Calculated properties

CrAsO4 (Pnma) | HSE06 (remark: the magnetic order is undecided) | total magnetic moment per atom 0.00 μ_B/atom
AlIr3Fe4 (Pmmm) | r2SCAN | ΔH_f -0.38 eV atom⁻¹
BiBaCsTeO6 (P4/nmm) | r2SCAN | crystallographic density D_x 7.22 g/cm3 | cohesive energy (E_coh) 4.23 eV atom⁻¹
Pd3As4P2 (Pca21) | r2SCAN | bulk modulus K 110 GPa
Pb4SeS3 (Pm-3m) | r2SCAN+rVV10 | crystallographic density D_x 7.74 g/cm3 | energy relative to competing phases 10 meV/atom | cohesive energy (E_coh) 3.70 eV atom⁻¹
Zn3TeO4F4 (P2/m) | DD-r2SCANH with spin-orbit coupling | difference between the lowest direct and fundamental band gaps (E_dir − E_g) in DD-r2SCANH 0.00 eV
ReTl2O5 (P321) | HSE06 | calculated bandgap energy 3.68 eV
Cu2CdSi3Se8 (C2) | r2SCAN | ΔH_f -0.44 eV atom⁻¹
Sc4Sb2N3 (P-3m1) | r2SCAN | total magnetic moment per atom 0.00 μ_B/atom
Al2Fe6Zr3Hf (Cm) | r2SCAN | ΔH_f -0.29 eV atom⁻¹
CdSiN2 (Pna21) | r2SCAN+rVV10 | ΔH_f -0.79 eV atom⁻¹
TcW8Lu15O48 (P1) | r2SCAN | mean atomic volume 11.9 Å³ per atom
Ni2Ge (P63/mmc) | r2SCAN | ΔH_f -0.23 eV atom⁻¹; vs experiment: Ni2Ge (Pnma): formation enthalpy = -0.3804 eV/atom
Ti15CsB24Sb6 (P-31m) | r2SCAN+rVV10 | average surface energy of the equilibrium crystal shape 0.84 J m⁻² | percentage area of the main crystallographic form in the equilibrium habit 76 % | flatness of the crystal's equilibrium form 5.76 | equilibrium crystal shape (ECS) elongation 1 | formation energy of a 5-nanometer particle -0.801 eV atom⁻¹
ZnAl2SnAs4 (I-42m) | HSE06 | calculated bandgap energy 1.62 eV
InNiLaH2(010) slab (Amm2) | RPBE (remark: on (010), nearest to In and Ni) | RPBE activation energy for N2 dissociation from the gas phase 0.94 eV | E_TS for N2 dissociation in RPBE 0.94 eV | DFT-RPBE energy of side-by-side N2 dissociation products -0.61 eV
CuPb3K5I12 (Pm) | HSEsol | ΔH_f -1.08 eV atom⁻¹
TiAl2 (I41/amd) | r2SCAN | ΔH_f -0.47 eV atom⁻¹
Ru3Ta2La (P4/mmm) | r2SCAN | ΔH_f -0.38 eV atom⁻¹
BiAuO2 (P21/m) | r2SCAN | total magnetic moment per atom 0.00 μ_B/atom
V3In2CdAgO12 (C2/c) | HSE06 | calculated smallest direct gap 3.76 eV
NiVSi (P-62m), ISPIN = 1 | r2SCAN | mean atomic volume 11.9 Å³ per atom
Sn2TlNaK2O6 (Cm) | r2SCAN | mean atomic volume 14.9 Å³ per atom
Sn5Ni5K9O19 (P1) | r2SCAN+U | shear modulus μ 57 GPa | Young's modulus E 144 GPa